DFT results

formula	symmetry	case	functional	remark	result
HfRh2Ga	P4/mmm	-	DFT (r2SCAN)	-	DOS near E<sub>F</sub> (about ±0.4 eV) 0.443 states/eV per atom
cubic Co<sub>7</sub>PdMn<sub>4</sub>Ga<sub>4</sub>	Fd-3m	large pair separation	PET-OMat-S (machine-learned potential)	-	pair interaction energy (negative = attractive) 0.232 eV
hexagonal Ru<sub>4</sub>Pt	P6<sub>3</sub>/mmc	(10-10) surface plane, slab thickness = 7.0 Å	DFT (r2SCAN)	-	calculated E<sub>g</sub> 0.00 eV
tetragonal Mg<sub>4</sub>AgGa<sub>5</sub>	P4/mmm	(110) surface plane, slab thickness = 6.3 Å	DFT (PBEsol)	-	surface energy γ 0.79 J m⁻²
rhombohedral MnFeIrAl	R3m	Co-on-Ir substitution, 1-in-8 replacement	DFT (PBEsol)	doubtful	a 4.099 Å; c 10.05 Å; average distance from the dopant site to its 8 nearest neighbors 2.444 Å; relative change in volume per atom -1.286 %
monoclinic La<sub>2</sub>AlSi	P2<sub>1</sub>/m	(100) surface plane, slab thickness = 11.7 Å	DFT (PBEsol)	-	work function Φ 3.55 eV
alpha-CuI<sub>2</sub>O<sub>6</sub>	-	-	PBEsol+D3(BJ)+U	-	maximum spin magnetic moment on a single atom 0.688 μB
Sc5GeTe5	P-1	I substituting for Te (site 3 of 3), 1 in 15	PET-OMAD-S (machine-learned potential)	-	substitutional energy 0.26 eV
orthorhombic Pb<sub>2</sub>SeTe	Pmn2<sub>1</sub>	-	DFT (r2SCAN)	-	V/N 32.6 A^3/atom
monoclinic Ti<sub>3</sub>Rh<sub>2</sub>Pt<sub>2</sub>	C2/m	(001) surface plane, slab thickness = 6.3 Å	BLYP	doubtful: it includes the strain energy of another functional's geometry	surface energy γ 1.17 J m⁻²
ScHfCu	-	(100) film, about 8 Å thick, with Ni for the outermost Cu	DFT (r2SCAN)	-	work function Φ 3.58 eV
tetragonal LaPb	I4<sub>1</sub>/amd	(001) surface plane, slab thickness = 5.5 Å	DFT (LDA)	-	DOS near E<sub>F</sub> (about ±0.2 eV) 1.258 states/eV per atom
tetragonal CuInSn<sub>2</sub>	P4/mmm	(110) surface plane, slab thickness = 4.5 Å	DFT (PBEsol)	-	work function Φ 4.44 eV
tetragonal La<sub>2</sub>Rh<sub>3</sub>NiAs<sub>4</sub>	P-4m2	Ge-on-As substitution (site 3 of 3), Ge doping level: 25%	DFT (r2SCAN)	-	DOS near E<sub>F</sub> (about ±0.4 eV) 0.613 states/eV per atom
orthorhombic SrCaPd<sub>2</sub>P<sub>2</sub>	Pmm2	-	WC	doubtful: it includes the strain energy of another functional's geometry	formation energy referenced to the Pmc21 phases of CaPdP and SrPdP 10.5 meV/atom
A15 Mo<sub>3</sub>Pt	-	Pd-on-Mo substitution, Pd doping level: 2.08%	hybrid DFT (HSE06)	doubtful	DOS near E<sub>F</sub> (about ±0.4 eV) 0.757 states/eV per atom